stishovite (silicon dioxide); PBE+D3(BJ) (remark: doubtful: it includes the strain energy of another functional's geometry); ΔH_f: -2.7 eV per atom [measured: formation enthalpy -874.4 kJ/mol (stishovite, 298 K)]
Al5InGa2P2As6 (Pm); PBE+D4; harmonic average of the effective mass of holes over crystal directions: 0.316 mₑ